Computed values

| crystal | space group | system | lab value | method | remark | result |
|---|---|---|---|---|---|---|
| La1 Na1 O6 Sn2 | R3 | - | - | HSE12s | doubtful | lowest ω$_{opt}$(Γ) (< 0 if imaginary) -48.42 cm-1 |
| Au1 Br1 Cl1 I1 Na4 | P2/m | uniaxial [001] strain of +1.6% | - | PBEsol | - | lowest ω$_{opt}$(Γ) (< 0 if imaginary) 30.07 cm-1; orientationally averaged electronic relative permittivity ε$_{r}$,∞ 3.787; mean long-wavelength refractive index 1.946 |
| Bi1 Rh1 Se1 | P2$_{1}$3 | in the unit cell of RhSbSe | - | r2SCAN | - | lowest ω$_{opt}$(Γ) (< 0 if imaginary) 82.36 cm-1 |
| Rb3Sc2AlSb3H3 | R3 | - | - | PBEsol | - | lowest ω$_{opt}$(Γ) (< 0 if imaginary) 38.36 cm-1; orientationally averaged electronic relative permittivity ε$_{r}$,∞ 6.616; mean long-wavelength refractive index 2.572 |
| Cu1 Ti4 | I4/m | - | - | HSE06 | - | lowest ω$_{opt}$(Γ) (< 0 if imaginary) -108.2 cm-1 |
| Cu2 Li1 Si1 | Fm$\bar{3}$m | - | - | LDA | - | lowest ω$_{opt}$(Γ) (< 0 if imaginary) 148.2 cm-1 |
| C1 Si1 Sn1 Ti1 | R3m | - | - | HSE06 | doubtful: the run may have ended in a false, metastable or unconverged electronic or spin state | lowest ω$_{opt}$(Γ) (< 0 if imaginary) -411.4 cm-1 |
| As2 Mo1 | P$\bar{6}$m2 | in the unit cell of CrAs$_{2}$ | - | MACE-MPA-0 (machine-learned potential) | doubtful: it relaxed to a cell whose proportions differ from the given one's by over 8% | lowest ω$_{opt}$(Γ) (< 0 if imaginary) 159.3 cm-1 |
| Co2 Cu1 Hf1 | P4/mmm | - | - | PET-OMat-S (machine-learned potential) | - | lowest ω$_{opt}$(Γ) (< 0 if imaginary) 136.9 cm-1 |
| AuS2Cl | C2221 | - | - | rVV10 | - | lowest ω$_{opt}$(Γ) (< 0 if imaginary) 45.90 cm-1 |
| Nb1 Pt2 | Immm | - | - | optB88-vdW | - | lowest ω$_{opt}$(Γ) (< 0 if imaginary) 103.2 cm-1 |
| Be3 Mg1 S3 Se1 | P3m1 | - | - | HSE06 | - | lowest ω$_{opt}$(Γ) (< 0 if imaginary) 77.32 cm-1 |
| ordered Hg$_{0.75}$Zn$_{0.25}$Se | R3m | +2% equibiaxial strain in (11$\bar{2}$0), other strain components zero | - | MACE-MPA-0 (machine-learned potential) | - | lowest ω$_{opt}$(Γ) (< 0 if imaginary) 21.72 cm-1 |
| ordered MgTe$_{0.25}$Se$_{0.75}$ | Pm$\bar{3}$m | (111) in-plane biaxial strain of -1% | - | PET-OMat-S (machine-learned potential) | - | lowest ω$_{opt}$(Γ) (< 0 if imaginary) 51.04 cm-1 |
| Ca1 F1 Mg1 O4 P1 | C2/c | strained +1.12% in shear between [100] and [010] | unstrained Ca1 F1 Mg1 O4 P1 (isokite, C2/c): refractive index 1.594 (at 589 nm, monoclinic) | r2SCAN | - | lowest ω$_{opt}$(Γ) (< 0 if imaginary) 43.65 cm-1; orientationally averaged electronic relative permittivity ε$_{r}$,∞ 2.623; mean long-wavelength refractive index 1.619 |
| Ta3MoSi2C2 | P3m1 | - | - | MACE-MPA-0 (machine-learned potential) | - | lowest ω$_{opt}$(Γ) (< 0 if imaginary) 71.20 cm-1 |